First-principles data

When MnS6F2 (C2/m) is calculated with HSE06+D3 (remark: not the ground state), the lattice parameter a is 9.016 Å, the lattice parameter b is 10.95 Å, the lattice constant c is 3.544 Å, the density is 2.708 g/cm^3, the average distance from each atom to its closest neighbor is 2.079 Å and the β (conventional cell) is 90.20 degrees. We ran HISS on the (100) surface plane of monoclinic Co2Ge3O8 (C2/m) (14.3 Å thick film) and found that its EA is 1.87 eV. When the (110) surface of TiHg (P4/mmm) (12.7 Å film) is calculated with MVS, the workfunction is 4.05 eV. We ran PET-OMat-S (machine-learned potential) on a Zr dopant on a La site (Zr_La) (site 2 of 3) in monoclinic La5NS4 (C2/m) (1/15 substitution) and found that its ΔE_sub is 0.92 eV. When the (110) surface plane of orthorhombic Cd2OS (Cmc21) (10.5 Å thick film) is calculated with r2SCAN+SOC (remark: doubtful: the cells may differ in a second way, such as a distortion that only some of them made, so their differences needn't come from the stated change), the calculated lowest direct band-gap energy E_dir is 1.037 eV. We ran DFT-HSE06 on triclinic GaAlLi2SeTe3 (P1) and found that its mean atomic volume is 28.1 A^3/atom. When the (10-10) surface plane of hexagonal manganese selenide MnSe (P63mc) (10.8 Å thick film) is calculated with DFT-HSE06 (remark: not the ground state), the maximum spin magnetic moment on a single atom is 4.558 μ_B. When InAlTe2S (Cm) is calculated with PBEsol+D3(BJ), the mixing enthalpy with respect to Cmc21 InAlS3 and Cmc21 InAlTe3 is 44.93 meV per atom. When triclinic vanadium zinc silicide V9Zn2Si16 (P1) (far configuration) is calculated with DFT-HSE06, the DOS within ~0.4 eV of EF is 0.316 states/eV per atom. When the (11-20) surface plane of trigonal cesium mercury bismuth fluoride CsHgBiF6 (P312) (12.5 Å thick film) is calculated with HSE12+SOC, the EA is 2.37 eV. When FeZn (P4/mmm) is calculated with DFT-PBEsol, the DOS within ~0.2 eV of EF is 0.477 states/eV per atom, the avg. Fermi velocity vF is 4.691 10⁵ m/s, the DOS spin polarization near EF is -31.34 % and the maximum spin magnetic moment on a single atom is 2.339 μ_B. We ran DFT-HSE06 on a neutral native La interstitial (La_i) in monoclinic sodium lanthanum yttrium selenide Na2LaYSe4 (P2/m) (supercell size: 32 atoms) and found that its calculated maximum gap around the Fermi energy is 2.125 eV and its calculated energy of the lowest unoccupied state relative to the highest occupied state is 0.000 eV. When a neutral missing Zr atom (V_Zr) (next to 1 Bi and 11 Zr) in tetragonal Zr-Bi compound Zr8Bi (I4/mmm) (supercell size: 27 atoms) is calculated with DFT (LDA), the DOS within ~0.4 eV of EF is 1.238 states/eV per atom. When an Au dopant on a Pt site (Au_Pt) in cubic Nb-Pt-Ag compound Nb6PtAg (Pm-3) (1/4 substitution) is calculated with BEEF-vdW, the DOS within ~0.4 eV of EF is 1.125 states/eV per atom. We ran DFT-r2SCAN on the (100) surface plane of tetragonal Ni-Cu-In compound Ni2CuIn (I-4m2) (9.3 Å thick film) and found that its workfunction is 4.50 eV. We ran r2SCAN+rVV10 on a Pb dopant on a Sb site (Pb_Sb) in hexagonal Sc4SbS3 (P63/mmc) (1/6 substitution) (remark: doubtful: it includes the strain energy of another functional's geometry) and found that its ΔE_sub is 1.34 eV. We ran DFT-HSE06 on the (10-10) surface of D019 Ti3Sn (P63/mmc) (5.1 Å film) and found that its calculated VBM–CBM gap is 0.00 eV. When a Ta dopant on a Zr site (Ta_Zr) in tetragonal Zr-Pd-Zn compound Zr2Pd9Zn (P4/mmm) (1/4 substitution) is calculated with DFT-PBEsol, the DOS within ~0.4 eV of EF is 0.453 states/eV per atom. We ran r2SCAN+rVV10 on monoclinic scandium iridium rhodium boride Sc2Ir3Rh3B4 (P2/m) and found that its DOS within ~0.4 eV of EF is 0.377 states/eV per atom. We ran PBEsol+SOC on the (110) surface plane of tetragonal Cr-Mn-Al compound CrMnAl2 (P4mm) (4.1 Å thick film) (remark: doubtful: it includes the strain energy of another functional's geometry) and found that its surface energy γ is 2.52 J/m². When hexagonal yttrium gallium antimonide Y10Ga3Sb3 (P-62m) is calculated with DFT-r2SCAN, the DOS within ~0.4 eV of EF is 0.641 states/eV per atom. When the (110) surface plane of cubic manganese iron arsenide MnFeAs (F-43m) (3.8 Å thick film) is calculated with DFT-r2SCAN, the DOS within ~0.2 eV of EF is 0.501 states/eV per atom, the DOS spin polarization near EF is -40.73 % and the maximum spin magnetic moment on a single atom is 4.091 μ_B. We ran DFT (LDA) on rhombohedral zinc silver titanium oxide Zn6AgTi7O21 (R3) (far configuration) and found that its total spin moment per cell is 2 μ_B and its maximum spin magnetic moment on a single atom is 0.638 μ_B. We ran DFT-PBEsol on AgBO2 (I-42d) (remark: without LO-TO splitting) and found that its highest-frequency Γ mode without LO–TO splitting is 943 cm-1.